{"compound": "CoAu2In2", "space_group": "P3m1", "system": "Li substituting for Au (11-fold site), 1 in 12", "method": "PBEsol+DMFT", "largest persistent d-electron local moment in the paramagnet [μB]": 1.136, "largest instantaneous d-shell moment m_inst [μB]": 1.664}
{"compound": "cubic FeCo2Ga", "space_group": "#225", "method": "PBEsol+DMFT", "largest persistent d-electron local moment in the paramagnet [μB]": 2.602, "largest instantaneous d-shell moment m_inst [μB]": 2.803}
{"compound": "Co4PtNi", "space_group": "Pmm2", "system": "(110) surface, 6.2 Å film", "method": "PBEsol+DMFT", "largest persistent d-electron local moment in the paramagnet [μB]": 1.274, "largest instantaneous d-shell moment m_inst [μB]": 1.782, "m*/m_band": 2.857}
{"compound": "delafossite CuGaO2", "system": "ruthenium-on-gallium substitution (Ru_Ga), 25% Ru-doped", "method": "PBEsol+DMFT", "largest persistent d-electron local moment in the paramagnet [μB]": 0.927, "largest instantaneous d-shell moment m_inst [μB]": 1.349}
{"compound": "hexagonal MnNi6Ga", "space_group": "#187", "method": "PBEsol+DMFT", "largest persistent d-electron local moment in the paramagnet [μB]": 3.404, "largest instantaneous d-shell moment m_inst [μB]": 3.597}
{"compound": "monoclinic Hf3TiCrN4", "space_group": "#8", "method": "PBEsol+DMFT", "largest persistent d-electron local moment in the paramagnet [μB]": 1.043, "largest instantaneous d-shell moment m_inst [μB]": 2.227, "m*/m_band": 1.945}
{"compound": "monoclinic Mn3Al8CdSi", "space_group": "#8", "system": "widely separated impurity pair", "method": "PBEsol+DMFT", "largest persistent d-electron local moment in the paramagnet [μB]": 1.281, "largest instantaneous d-shell moment m_inst [μB]": 2.285}
{"compound": "tetragonal CrMn2Ni", "space_group": "#123", "method": "PBEsol+DMFT", "largest persistent d-electron local moment in the paramagnet [μB]": 1.814, "largest instantaneous d-shell moment m_inst [μB]": 2.644, "m*/m_band": 3.152}